First-principles data

Within r2SCAN+SOC, a silicon substitutional on gallium (Si_Ga) (next to 4 Ir) in Ga₆RhIr₂ (No. 164) (1 in every 24 substituted) is found to have an average DOS within approximately ±0.4 eV of the Fermi level of 0.408 states/eV per atom.
Within hybrid DFT (HSE06), Hf2ZrTi3N6 (P3m1) is found to have an average DOS within approximately ±0.4 eV of the Fermi level of 0.233 states/eV per atom.